[r2SCAN meta-GGA] As2 Ga1 La1 (space group Cmc21, orthorhombic): maximum electromechanical coupling coefficient k_t² = 0.2 %, largest d33 over all crystal orientations = 2.5 pC/N, maximum longitudinal piezoelectric constant e33 = 0.19 C/m2, maximum effective transverse piezoelectric coefficient e31,f = 0.29 C/m2, maximum piezoelectric voltage constant g33 = 10.3 mV m/N, maximum energy harvesting figure of merit e31,f²/ε = 0.4 GPa
[r2SCAN meta-GGA] Zn2ZrTiN4 (space group Pmc21): maximum electromechanical coupling coefficient k_t² = 8.8 %, largest d33 over all crystal orientations = 18.4 pC/N, maximum longitudinal piezoelectric constant e33 = 1.62 C/m2, maximum effective transverse piezoelectric coefficient e31,f = 1.48 C/m2, maximum piezoelectric voltage constant g33 = 102.1 mV m/N, maximum energy harvesting figure of merit e31,f²/ε = 13.7 GPa
[a symmetry test for piezoelectricity] K1 Na2 O4 P1 (space group P21/c, monoclinic): maximum electromechanical coupling coefficient k_t² = 0.0 %, largest d33 over all crystal orientations = 0.0 pC/N, magnitude of d33 along [001] = 0.0 pC/N, maximum longitudinal piezoelectric constant e33 = 0.00 C/m2, maximum effective transverse piezoelectric coefficient e31,f = 0.00 C/m2, maximum piezoelectric voltage constant g33 = 0.0 mV m/N
[r2SCAN meta-GGA] C3 Si1 (space group P63mc, hexagonal): maximum electromechanical coupling coefficient k_t² = 0.0 %, largest d33 over all crystal orientations = 1.3 pC/N, maximum longitudinal piezoelectric constant e33 = 0.12 C/m2, maximum effective transverse piezoelectric coefficient e31,f = 0.20 C/m2, maximum piezoelectric voltage constant g33 = 18.4 mV m/N, maximum energy harvesting figure of merit e31,f²/ε = 0.6 GPa
[r2SCAN+rVV10] Cs2 Mg1 Te2 (space group Cmc21, orthorhombic): maximum electromechanical coupling coefficient k_t² = 2.2 %, largest d33 over all crystal orientations = 12.6 pC/N, maximum longitudinal piezoelectric constant e33 = 0.24 C/m2, maximum effective transverse piezoelectric coefficient e31,f = 0.29 C/m2, maximum piezoelectric voltage constant g33 = 162.2 mV m/N, maximum energy harvesting figure of merit e31,f²/ε = 1.2 GPa
[a symmetry test for piezoelectricity] Ba3 O10 Zn7 (space group Pnnm, orthorhombic): maximum electromechanical coupling coefficient k_t² = 0.0 %, largest d33 over all crystal orientations = 0.0 pC/N, magnitude of d33 along [001] = 0.0 pC/N, maximum longitudinal piezoelectric constant e33 = 0.00 C/m2, maximum effective transverse piezoelectric coefficient e31,f = 0.00 C/m2, maximum piezoelectric voltage constant g33 = 0.0 mV m/N
[r2SCAN meta-GGA] Al2 N3 Y1 (space group Cmc21, orthorhombic): maximum electromechanical coupling coefficient k_t² = 6.0 %, largest d33 over all crystal orientations = 8.9 pC/N, maximum longitudinal piezoelectric constant e33 = 1.65 C/m2, maximum effective transverse piezoelectric coefficient e31,f = 1.56 C/m2, maximum piezoelectric voltage constant g33 = 53.0 mV m/N, maximum energy harvesting figure of merit e31,f²/ε = 15.7 GPa
[r2SCAN meta-GGA] LiCaMgAlS4 (space group Pc): maximum electromechanical coupling coefficient k_t² = 20.7 %, largest d33 over all crystal orientations = 46.9 pC/N, maximum longitudinal piezoelectric constant e33 = 1.00 C/m2, maximum effective transverse piezoelectric coefficient e31,f = 1.30 C/m2, maximum piezoelectric voltage constant g33 = 349.8 mV m/N, maximum energy harvesting figure of merit e31,f²/ε = 18.3 GPa